{"formula": "monoclinic CaCdO₆Si₂", "sg": "C2/c", "xc": "r²SCAN", "density [g/cm³]": 4.15, "cohesive energy [eV/atom]": 5.75}
{"formula": "Cr3AlB2", "sg": "Pmm2", "case": "no spin", "xc": "r²SCAN", "density [g/cm³]": 5.77, "cohesive energy [eV/atom]": 4.61, "states at Fermi level [per eV per atom]": 0.929}
{"formula": "tetragonal InLiO₂", "sg": "I4₁/amd", "xc": "PBE", "density [g/cm³]": 5.61, "energy above competing phases [meV/atom]": -28, "cohesive energy [eV/atom]": 4.24}
{"formula": "tetragonal AuHgPd", "sg": "P4mm", "xc": "r²SCAN", "density [g/cm³]": 15.87, "energy above competing phases [meV/atom]": 41, "cohesive energy [eV/atom]": 2.78, "states at Fermi level [per eV per atom]": 0.28}